Calculated properties

KInF3 (space group C2/m) / r2SCAN meta-GGA / electron effective mass for density of states calculations 1.1 m_0 / CB effective density of states at 300 K 2.7e+19 per cm³ / energy separation between the two lowest conduction bands 2.36 eV / effective mass (holes) 2.3 m_0 / effective hole mass for density of states calculations 4.7 m_0 / effective density of states in the valence band at 300 K 2.5e+20 per cm³
YPTe (space group Pnma) / r2SCAN meta-GGA / tellurium 5p occupation number per atom 4.5 / VBM-referenced center of mass of the occupied Te 5p partial DOS -2.34 eV
Ta-Co-Ni compound TaCoNi<sub>4</sub> (space group F-43m, #216) / r2SCAN meta-GGA / zz component of the Ta electric-field-gradient tensor in its principal axis system 0.00 ×10²¹ V/m² / zz component of the Co electric-field-gradient tensor in its principal axis system 0.00 ×10²¹ V/m² / zz component of the Ni electric-field-gradient tensor in its principal axis system -1.73 ×10²¹ V/m² / nickel electric field gradient (EFG) asymmetry parameter 0.00 / Ni quadrupolar coupling constant C<sub>Q</sub> (absolute value) 6.77 MHz / highest pure quadrupole resonance frequency of nickel 3.39 MHz
MgNiGeO4 (space group Imma) / r2SCAN+U / electron effective mass for density of states calculations 0.36 m_0 / CB effective density of states at 300 K 5.3e+18 per cm³ / energy separation to the next conduction band of the same spin 0.65 eV / effective mass (holes) 2.1 m_0 / effective hole mass for density of states calculations 4.4 m_0 / effective density of states in the valence band at 300 K 2.3e+20 per cm³
cesium mercury indium bromide (CsHg<sub>2</sub>InBr<sub>4</sub>) (space group P1, #1) / r2SCAN+rVV10 / ΔE<sub>f</sub> -1.0 eV atom⁻¹
Co2AlB2 (space group P4/mbm) / r2SCAN meta-GGA / intraband plasma frequency 3.06 eV / root mean square (RMS) electron velocity on the Fermi surface 3.11 ×10⁵ m/s / ρλ 17.3 ×10⁻¹⁶ Ω m² / minimum plasma frequency 2.57 eV / largest principal value of ω<sub>p</sub> 3.87 eV / resistivity scaling figure of merit ρλ for the best axis 11.9 ×10⁻¹⁶ Ω m²
Y-Co-Pt-Ga compound Y<sub>2</sub>CoPt<sub>3</sub>Ga<sub>4</sub> (space group P-4m2, #115) / r2SCAN meta-GGA / net spin moment 0.0 Bohr magnetons per atom
indium niobium fluoride (InNbF<sub>6</sub>) (space group R-3, #148) / r2SCAN meta-GGA / m<sub>h</sub>* (ab plane) 2.2 m_0 / effective hole mass along the crystallographic c axis 1.2 m_0
holmium cobalt antimonide (Ho<sub>5</sub>CoSb<sub>2</sub>) (space group Pnma, #62) / r2SCAN+rVV10 (remark: 4f levels left out) / calculated electronic band gap 0.0 eV
lithium silver zirconium selenide (LiAgZrSe<sub>3</sub>) (space group P2<sub>1</sub>/m, #11) / r2SCAN meta-GGA / silver 4d occupation number per atom 9.8 / VBM-referenced center of mass of the occupied Ag 4d partial DOS -4.09 eV / zirconium 4d occupation number per atom 2.7 / selenium 4p occupation number per atom 4.7 / VBM-referenced center of mass of the occupied Se 4p partial DOS -2.45 eV
iron thiogallate (FeGa<sub>2</sub>S<sub>4</sub>) (space group I-4, #82) / r2SCAN meta-GGA / shear modulus μ 22.0 GPa / modulus of elasticity in tension 57.2 GPa / lateral contraction ratio ν 0.30 / ρ 3.62 g/cc / incompressibility K 47.8 GPa / universal anisotropy index (5G_V/G<sub>R</sub> + K<sub>V</sub>/K<sub>R</sub> − 6) 3.2
CaFeP4O12 (space group C2/c) / r2SCAN+U shifted to the HSE06 gap / refractive index at 589 nm in a direction 46° from the a axis 1.61 / refractive index n<sub>b</sub> at 589 nm 1.62 / principal index of refraction at λ = 589 nm with vibration direction 17° from c 1.63